Calculated properties

- alpha-YAl3, neutral vacant Y site, 24 atoms/cell: GGA-PBEsol DOS near EF (about ±0.4 eV) 0.420 states/eV per atom
- HfZrNi2Sn2 (R3m, rhombohedral): GGA-PBE theoretical band gap Eg 0.42 eV
- InGaAlSb3 (Imm2, orthorhombic): MACE-MPA-0 (machine-learned potential) cell volume per atom 31.8 Å^3/atom
- Hf2N2ClBr (R3m, rhombohedral): PET-OMat-S+D3(BJ) (machine-learned potential) arithmetic mean of the Voigt and Reuss shear moduli 15.57 GPa, Young's modulus E in the Hill approximation 42.19 GPa, single-crystal elastic constant C11 181.1 GPa, single-crystal elastic constant C12 84.20 GPa, single-crystal elastic constant C13 11.89 GPa, single-crystal elastic constant C33 31.75 GPa
- orthorhombic NiGe (Pnma), (001) surface, 8.6 Å film: GGA-PBE electron work function 4.18 eV
- Na2TaNbO6 (R3): r²SCAN ΔEf -2.82 eV per atom
- CoNi3Si8 (Pmmm), As substituting for Si (next to 2 Co, 2 Ni and 6 Si), 12.5% As: GGA-PBE DOS near EF (about ±0.4 eV) 0.280 states/eV per atom
- δ-GaSe (P63mc, hexagonal), nanosheet, number of layers: 1: HSE06@PBE IP 6.33 eV [experiment: GaSe (phase not stated): ionisation energy = 5.4 eV]
- SrPtAs (P63/mmc, hexagonal), Pb replacing As, 1 in every 8 substituted: GGA-PBE (remark: doubtful) ΔE_sub 1.66 eV
- GeHfSiO6 (P2, monoclinic): GGA-PBEsol (remark: doubtful: it includes the strain energy of another functional's geometry) ΔEf -2.61 eV per atom
- BaMg2Bi2 (P-3m1, trigonal), Te replacing Bi, 1 in every 12 substituted: r²SCAN unit-cell parameter a 4.887 angstrom, cell parameter along the c axis 8.270 angstrom, average distance from the dopant site to its 4 nearest neighbors 3.007 angstrom, atomic volume change ΔΩ/Ω0 0.129 %
- NiCu3 (Pmmm), (110) surface, 4.1 Å film: GGA-PBE average nearest-neighbor distance 2.472 angstrom, film thickness t from the outermost nuclear positions 2.111 angstrom, shortest interatomic distance 2.372 angstrom
- BaMgC2O6 (R-3m), (11-20) surface, 10.2 Å film: r²SCAN (remark: doubtful: it includes the strain energy of another functional's geometry) surface energy σ 0.90 J m⁻²
- HfZr2N3 (P-3m1, trigonal), Nb replacing Zr (site 2 of 3), doped with 25% niobium: r2SCAN+rVV10 DOS near EF (about ±0.4 eV) 0.318 states/eV per atom
- SnSiC2 (P63mc, hexagonal), (11-20)-oriented surface, slab thickness = 8.4 Å: GGA-PBEsol (remark: doubtful: it includes the strain energy of another functional's geometry) surface energy σ 1.87 J m⁻²
- cotunnite-type PbF2, (010)-oriented surface, slab thickness = 5.8 Å: PBE0@PBE theoretical band gap Eg 6.45 eV [experiment: bulk PbF2 (phase not stated): band gap = 5.8 eV (300 K)]